Computed values

## gas-phase reaction BiH2Cl → BiH + HCl
r²SCAN-D4//PBE0-D3(BJ) results
remark: not checked against measurements; spin-orbit coupling is treated only roughly
reaction enthalpy at 298 K: 73.6 kJ/mol

## amorphous In-Ga-Zn-O (In:Ga:Zn = 1:3:2), Ga atom (bonded to 4 O at 1.83 to 1.88 Å), quenched, defect-free, sample ID 2
DFT-r2SCAN results
remark: such values missed their lab check; a learned potential made the glass
quadrupole coupling C_Q of ⁷¹Ga: -13.0 MHz
field-gradient asymmetry η: 0.72

## hafnium oxide in P2_1/c, cleavage fracture on (001) planes, monoclinic baddeleyite phase, a < b < c, β = 100°, cleaved between atomic layers 0.21 Å apart, both surfaces O-terminated
PBEsol on rescaled r²SCAN geometries results
remark: not checked against measurements
relaxed work of separation (both faces together, in the 1×1 cell): 3.43 J/m²
rigid work of separation (both faces together, unrelaxed): 4.70 J/m²
peak traction (in rigid separation, estimated at r2SCAN's peak opening): 36.9 GPa

## the gas-phase reaction ScCp2(hmds) → ScCp2 + hmds, hmds: bis(trimethylsilyl)amido
a collision-limit estimate on PBE0-D3(BJ) results
remark: not checked against measurements
log10 of an upper bound on the high-pressure rate constant in s⁻¹ (200 °C): -21.9
log10 of an upper bound on the high-pressure rate constant in s⁻¹ (300 °C): -14.2
log10 of an upper bound on the high-pressure rate constant in s⁻¹ (400 °C): -8.9

## O-terminated TiN(111) (1 ML of O on the sites of the next N layer, with H on one third of the O atoms), C atom (in C5H14AlO; bonded to 3 H and C; one of 2 alike) of reacted AlMe2(OiPr) (turned into C5H14AlO (with H from the slab, on O)), adsorbed at a surface density of 1.08 × 10¹⁴ per cm²
r²SCAN+rVV10 results
remark: an idealized termination; other products may be lower
bond length C-H: 1.09 Å
bond length C-C: 1.52 Å
height above the adsorbate-free surface's top heavy atom: 3.0 Å

## reaction Al(iPr-amd)(CH3)* → Al(CH3)* + iPr-amd* on Al-terminated θ-CuAl2(001), iPr-amd: N,N'-diisopropylacetamidinate
harmonic transition-state theory on optB88-vdW//rev-vdW-DF2 results
remark: the same calculation in rev-vdW-DF2 missed its lab check on barriers; the saddle has no imaginary mode on a rigid slab
log10 of the forward rate constant in s⁻¹ (200 °C): 3.2
log10 of the forward rate constant in s⁻¹ (300 °C): 4.9
log10 of the forward rate constant in s⁻¹ (400 °C): 6.1
log10 of the backward rate constant in s⁻¹ (300 °C, per site at unit coverages): 3.2

## orthorhombic strontium bismuth tantalate in Cmc2_1, Sb_Ta center
DD-RSH-CAM results
remark: this charge state isn't settled
distance from the Sb atom to its nearest neighbour, O (charge +2): 1.87 Å
displacement of the Sb atom from the lattice site (charge +2): 0.27 Å
distance from the Sb atom to its nearest neighbour, O (charge 0): 1.91 Å
displacement of the Sb atom from the lattice site (charge 0): 0.05 Å
distance from the Sb atom to its nearest neighbour, O (charge -2): 2.00 Å
displacement of the Sb atom from the lattice site (charge -2): 0.18 Å

## reaction H2O* + O* → 2 OH* on Ru(0001) precovered with 11.8 O per nm², slab cell with a surface area of 1.02 nm²
r²SCAN+rVV10//rev-vdW-DF2 results
remark: not checked against measurements; the layer rearranges into a higher form than its reference, and a lower one may exist
reaction energy (each species adsorbed separately): 0.25 eV

## gas-phase reaction Al(CH3CH(CH2)CH3)2(MeCp) → AlH(CH3CH(CH2)CH3)(MeCp) + CH3C(CH2)CH3
optB88-vdW//PBE0-D3(BJ) results
remark: the same calculation in ωB97M-V missed its lab check
reaction enthalpy at 298 K: 91.5 kJ/mol

## gaseous RuMeCl2⁻, triplet, anion of: dichloro(methyl)ruthenium
PBE0-D3(BJ)//ωB97X-D3(BJ) results
electronic energy of the quintet relative to the triplet: 0.43 eV

## Al at the Σ11 (113)[1-10] symmetric tilt grain boundary in fcc Rh, one solute atom per 0.84 nm²
DFT-PBEsol results
remark: the same calculation in r2SCAN missed its lab check
segregation energy from a substitutional site in bulk Rh (negative if bound) (most stable site): -0.13 eV

## a-Al2O3 with a surface OH coverage of 7.2 per nm², reaction [CH3O3S]* + Mo(CO)6 → [CH3O3S]Mo(CO)5* + CO at a full inhibitor layer of methanesulfonic acid (bound by MeSO3H + OH* → CH3SO3* + H2O; 3.6 per nm²), 1.11 nm² surface unit cell, gas-phase pressure of 10 Pa
transition-state theory on ωB97M-V//r²SCAN+rVV10 results
remark: not checked against measurements; one patch of a glass that a learned potential made; the slab has a lower form; with estimated vibrations
Arrhenius activation energy of the reaction from the adsorbed state (250 °C): 1.43 eV
log10 of the rate constant of the reaction from the adsorbed state in s⁻¹ (250 °C): -0.3
log10 of the reverse rate constant in s⁻¹ (250 °C): 7.4
Arrhenius activation energy of desorption of the gaseous product (250 °C): 0.16 eV
log10 of the rate constant of desorption of the gaseous product in s⁻¹ (250 °C): 13.0
log10 of the reaction probability per collision (250 °C): -11.9

## Mo_3 cluster adsorbed on a freestanding MoS2 monolayer with a top-side S vacancy concentration of 1/16, most stable isomer not lying flat on the surface
r²SCAN+rVV10 results
shortest Mo-Mo distance within the cluster: 2.08 Å
shortest distance to a surface S atom: 2.47 Å
net Bader charge on the cluster: 1.04 e
net Hirshfeld spin moment on the cluster: 0.1 μB
adhesion energy against the free cluster frozen in this shape (positive if bound): 5.65 eV

## gas-phase protolysis Ti(N(CH3)2)4 + N2H4 → Ti(N(CH3)2)3(NH2NH) + HN(CH3)2
ωB97M-V//ωB97X-D3(BJ) results
remark: this method missed its lab check on transition metals' reaction enthalpies
reaction enthalpy at 298 K: -12.6 kJ/mol
Gibbs energy of reaction at 100 °C and 1 bar: -17.4 kJ/mol
Gibbs energy of reaction at 200 °C and 1 bar: -19.3 kJ/mol
Gibbs energy of reaction at 300 °C and 1 bar: -21.3 kJ/mol
Gibbs energy of reaction at 400 °C and 1 bar: -23.4 kJ/mol

## the gas-phase dissociative electron attachment e⁻ + RhCl(CO)2 → Rh(CO)2⁻ + Cl
r²SCAN-D4//ωB97X-D3(BJ) results
remark: not checked against measurements
thermochemical threshold energy at 0 K: 1.59 eV

## a-SiO2 with a surface OH coverage of 4.1 per nm², reaction O-H* + CoCp2 → O-Co(C5H5)* + CpH (CoCp2 = bis(cyclopentadienyl)cobalt) at a full inhibitor layer of (dimethylamino)trimethylsilane (bound by SiMe3(NMe2) + H* → SiC3H9* + C2H7N; 2.8 per nm²), less one molecule per cell,, 1.45 nm² surface unit cell, gas-phase pressure of 10 Pa
transition-state theory on rev-vdW-DF2//r²SCAN+rVV10 results
remark: not checked against measurements; one patch of a glass that a learned potential made; the slab has a lower form; with estimated vibrations
Arrhenius activation energy of the reaction from the adsorbed state (250 °C): 1.54 eV
log10 of the rate constant of the reaction from the adsorbed state in s⁻¹ (250 °C): -4.0
log10 of the reverse rate constant in s⁻¹ (250 °C): 7.5
Arrhenius activation energy of desorption of the gaseous product (250 °C): 0.82 eV
log10 of the rate constant of desorption of the gaseous product in s⁻¹ (250 °C): 10.8
log10 of the reaction probability per collision (250 °C): -14.8